Computed values

We ran GGA-PBEsol on a neutral W vacancy (site 3 of 3) in W3Si5C8 (Cm) (32-atom cell, from the pure elements) and found that its formation energy is 1.7 eV.

We ran HSE on neutral H in an interstitial position (H_i) in CoPtNi6 (P-6m2) (pure-element reservoirs, 24-atom supercell) (remark: doubtful: it includes the strain energy of another functional's geometry) and found that its formation energy is -0.4 eV.

When a neutral Rh-on-Co antisite in Rh2CoAl3 (P4/mmm) (24-atom cell, from the pure elements) is calculated with HSE (remark: doubtful: it includes the strain energy of another functional's geometry), the formation energy is -1.7 eV.

When a neutral Au-site vacancy (V_Au) (14-fold site) in Sc4Au3In (R-3m) (pure-element reservoirs, 32-atom supercell) is calculated with GGA-PBEsol, the formation energy is 2.3 eV.

We ran HSE on a neutral Ra vacancy in RaHfO3 (Pm-3m) (35-atom cell, from the pure elements) (remark: doubtful: it includes the strain energy of another functional's geometry) and found that its formation energy is 10.2 eV.

We ran HSE on neutral interstitial Ba (Ba_i) in Ba5Ga5Sn (P-6m2) (pure-element reservoirs, 33-atom supercell) (remark: doubtful: it includes the strain energy of another functional's geometry) and found that its formation energy is 2.5 eV.

We ran r2SCAN+D3(BJ) on a neutral Se-site vacancy (V_Se) (site 2 of 3) in Sb6SSe3Te5 (P1) (pure-element reservoirs, 30-atom supercell) and found that its formation energy is 1.4 eV.

We ran GGA-PBEsol on neutral antisite Zn on the Si sublattice (Zn_Si) (next to 1 Si and 2 Zn) in Y3Zn2Si4 (C2/m) (pure-element reservoirs, 27-atom supercell) and found that its formation energy is 0.8 eV.

We ran HSE on neutral interstitial S (S_i) in MnSnIn4S8 (R3m) (pure-element reservoirs, 28-atom supercell) (remark: not the ground state; doubtful: it includes the strain energy of another functional's geometry) and found that its formation energy is 1.6 eV.

When a neutral As-site vacancy (V_As) (next to 2 Ga and 2 In) in In3GaAl2As6 (Cm) (pure-element reservoirs, 36-atom supercell) is calculated with GGA-PBEsol, the formation energy is 2.6 eV.

We ran r²SCAN on neutral antisite Zn on the N sublattice (Zn_N) in AcZn2VN4 (I-42m) (pure-element reservoirs, 32-atom supercell) and found that its formation energy is 4.4 eV.

When a neutral O-site vacancy (V_O) (4-fold site) in CaBi2ZrO6 (R3) (pure-element reservoirs, 30-atom supercell) is calculated with GGA-PBEsol, the formation energy is 4.2 eV.

When a neutral Cu-site vacancy (V_Cu) in LaCu2Sb2S2O4 (I4/mmm) (pure-element reservoirs, 44-atom supercell) is calculated with DFT-LDA (remark: doubtful: it includes the strain energy of another functional's geometry), the formation energy is 1.2 eV.

When neutral H in an interstitial position (H_i) in K2NbCl6 (P-3m1) (pure-element reservoirs, 27-atom supercell) is calculated with DFT-LDA (remark: doubtful: it includes the strain energy of another functional's geometry), the formation energy is 0.2 eV.

When neutral interstitial Pb (Pb_i) in Pb4CdS5 (Immm) (pure-element reservoirs, 30-atom supercell) is calculated with optB88-vdW (remark: doubtful: it includes the strain energy of another functional's geometry), the formation energy is 2.8 eV.

We ran HSE on a neutral Na-site vacancy (V_Na) in NaZnP (P63/mmc) (pure-element reservoirs, 24-atom supercell) (remark: doubtful: it includes the strain energy of another functional's geometry) and found that its formation energy is 2.3 eV.

When neutral interstitial Pd (Pd_i) in NaPdTl2F6 (I4/mmm) (pure-element reservoirs, 30-atom supercell) is calculated with optPBE-vdW (remark: doubtful: it includes the strain energy of another functional's geometry), the formation energy is 2.4 eV.

We ran MS-B86bl on a neutral Mn-site vacancy (V_Mn) (next to 8 Al and 6 Mn) in Mn3FeAl4 (P4/mmm) (pure-element reservoirs, 32-atom supercell) (remark: doubtful: it includes the strain energy of another functional's geometry) and found that its formation energy is 0.7 eV.

When a neutral Si-site vacancy (V_Si) in a sheet of SiAsS (pure-element reservoirs, 36-atom supercell) is calculated with GGA-PBEsol, the formation energy is 3.5 eV.

We ran r²SCAN on neutral antisite Mn on the Mg sublattice (Mn_Mg) in MgMn2Te4 (I41/amd) (pure-element reservoirs, 28-atom supercell) and found that its formation energy is 0.7 eV.

When neutral antisite Fe on the Mg sublattice (Fe_Mg) in Mg2FeO4 (Fddd) (pure-element reservoirs, 28-atom supercell) is calculated with GGA-PBEsol (remark: doubtful: it relaxed to a cell whose proportions differ from the given one's by over 8%), the formation energy is 1.5 eV.

We ran DFT-LDA on a neutral Ru-site vacancy (V_Ru) in TiRuCoGe (F-43m) (pure-element reservoirs, 32-atom supercell) (remark: doubtful: it includes the strain energy of another functional's geometry) and found that its formation energy is 0.7 eV.

When neutral interstitial C (C_i) in Hf3Nb3TiC7 (Cm) (pure-element reservoirs, 42-atom supercell) is calculated with r²SCAN, the formation energy is 3.3 eV.

We ran TPSS on neutral F in an interstitial position (F_i) in Ge15C (P1) (32-atom cell, C-rich growth conditions) (remark: doubtful: it includes the strain energy of another functional's geometry) and found that its formation energy is -1.6 eV.